Hf2TiSe6 [C2/m] / HSE06+D3 / average distance between Hf and its 6 nearest neighbours 2.649 Å
Hf<sub>2</sub>TaCo<sub>4</sub>Ge<sub>2</sub>Si<sub>2</sub> [#44] / DFT-r2SCAN / average distance between Hf and its 6 nearest neighbours 2.714 Å
HfVSn<sub>2</sub>O<sub>8</sub> [#71] / DFT-HSE06 / average distance between Hf and its 6 nearest neighbours 2.068 Å
Hf2ZrSSe3Te2 [Cm] / r2SCAN+D3(BJ) / average distance between Hf and its 6 nearest neighbours 2.707 Å / average distance between Zr and its 6 nearest neighbours 2.753 Å
Hf5TiMo2C4N4 [C2] / DFT-r2SCAN / average distance between Hf and its 6 nearest neighbours 2.247 Å
HfZrV<sub>2</sub>C<sub>3</sub>N [#10] / DFT-r2SCAN / average distance between Hf and its 6 nearest neighbours 2.250 Å / average distance between Zr and its 6 nearest neighbours 2.264 Å